Simulation summary

Task: estimate the HSE06 result for an O vacancy near the SiO2/Si0.5Ge0.5(001) interface, Si0.5Ge0.5 coherently strained to Si (0.7 Å into the amorphous SiO2 from interface 2, at a site bonded to 2 Si) (remark: one site in one model; the carrier is trapped on other atoms nearby; this method missed its lab check).
Answer: isotropic hyperfine coupling constant A_iso of the 73Ge nucleus with the most spin density, charge state -1 -74.2 MHz

Task: estimate the PBEsol on r2SCAN geometries result for In_Ti in TiAl3 (titanium trialuminide) (I4/mmm) (rich limits set by the pure elements or spontaneous vacancies, ignoring other compounds) (remark: not checked against measurements).
Answer: defect formation energy of dissolved In, Ti-rich chemical potentials, bulk In reference 2.94 eV and defect formation energy of dissolved In, Al-rich chemical potentials, bulk In reference 1.32 eV

Q: What does r2SCAN give for Zr5Rh2In4 (Pbam) (r2SCAN structure, axes c < a < b)?
A: The average carrier speed at the Fermi level is 4.69 ×10⁵ m/s.

Q: What does HSE06 (partly with r2SCAN force constants) + T-matrix and Boltzmann transport give for Sn on B's site in BN (F-43m) (charge +1, no free-carrier scattering, 1e20 defects/cm³) (remark: the same calculation in r2SCAN missed its lab check on dopants that give free carriers; from a small supercell, whose images affect the defect strongly)?
A: The mode-averaged phonon scattering rate at 3 THz due solely to defect-induced mass disorder is 2.4 ns⁻¹, the mode-averaged phonon scattering rate at 4 THz due solely to defect-induced mass disorder is 12 ns⁻¹, the mode-averaged phonon scattering rate at 6 THz due solely to defect-induced mass disorder is 490 ns⁻¹, the mode-averaged phonon scattering rate at 8 THz due solely to defect-induced mass disorder is 310 ns⁻¹, the mode-averaged phonon scattering rate at 12 THz due solely to defect-induced mass disorder is 70 ns⁻¹ and the mode-averaged phonon scattering rate at 16 THz due solely to defect-induced mass disorder is 59 ns⁻¹.

Q: What does LDA give for GaN in the B4 (wurtzite) structure ((0001) film at -2% biaxial strain) (remark: not checked against measurements)?
A: The ε11^S (static, ⊥ c) is 9.22 and the ε33^S (static) is 10.45.

Q: What does ωB97M-V//ωB97X-D3(BJ) give for the gas-phase dissociation SnEt3Cl⁻ → SnEt2Cl + C2H5⁻ (remark: not checked against measurements)?
A: The dissociation energy (T = 0 K) is 3.18 eV.

Task: estimate the LDA result for a bilayer of WSSe (S-W-Se from the bottom) on MoSSe (S-Mo-Se from the bottom) sliding from AbA BaB to AbA CbC stacking (sites lettered from the bottom, anions in capitals, strained to a common lattice) (remark: not checked against measurements).
Answer: maximum shear stress along the interlayer sliding path out of AbA BaB 788 MPa

Q: What does optB88-vdW//rev-vdW-DF2 give for the loss of one H atom from adsorbed CH3C(CH2)CH3 to the Mo(111) surface, leaving CH3C(CH2)CH2* and H* (remark: not checked against measurements)?
A: The reaction energy for separately adsorbed reactants and products is -0.41 eV.